First-principles data

According to DFT-r2SCAN, the (010) surface of Ag3CdIn in P21/m (slab: large) has a r²SCAN adsorption energy of OH of 0.01 eV, a r²SCAN adsorption energy of OOH of 3.56 eV and a r²SCAN relative adsorption energy ΔΔE_ads(OH − OOH) of -3.55 eV. According to DFT-r2SCAN, the (110) surface of ZrNbCu in P4/nmm (slab: large) has a r²SCAN adsorption energy of OH of -2.265 eV. According to DFT-r2SCAN, Ni3Cu7 in C2/m has a r²SCAN adsorption energy of OH of -0.42 eV, a Cl adsorption energy (r2SCAN) of -1.52 eV and a r2SCAN adsorption energy of Cl relative to that of OH of -1.098 eV. According to DFT-r2SCAN, the (103) surface plane of tetragonal UNi2Si2 in I4/mmm (slab: large) has a r²SCAN adsorption energy of OH of -1.19 eV. At the DFT-r2SCAN level, the (010) surface plane of orthorhombic La2Ni2Cd in Cmmm shows a r²SCAN adsorption energy of OH of -1.79 eV, a Cl adsorption energy (r2SCAN) of -2.85 eV and a r2SCAN adsorption energy of Cl relative to that of OH of -1.055 eV. At the DFT-r2SCAN level, orthorhombic Zr2TiN in Immm (remark: −2.62 eV on another face) shows a r²SCAN adsorption energy of OH of -2.401 eV. According to DFT-r2SCAN, the (010) surface of Nd2Ni2Ag in Cmmm has a r²SCAN adsorption energy of OH of -1.81 eV, a Cl adsorption energy (r2SCAN) of -2.76 eV and a r2SCAN adsorption energy of Cl relative to that of OH of -0.95 eV. According to DFT-r2SCAN, the (10-11) surface of Pd3Se2 in R32 has a r²SCAN adsorption energy of OH of 0.81 eV, a r²SCAN adsorption energy of OOH of 4.12 eV and a r²SCAN relative adsorption energy ΔΔE_ads(OH − OOH) of -3.314 eV. At the DFT-r2SCAN level, the (0001) surface plane of trigonal Pd2Au7 in P-31m shows a r²SCAN adsorption energy of OH of 1.29 eV, a r²SCAN adsorption energy of OOH of 4.61 eV and a r²SCAN relative adsorption energy ΔΔE_ads(OH − OOH) of -3.328 eV.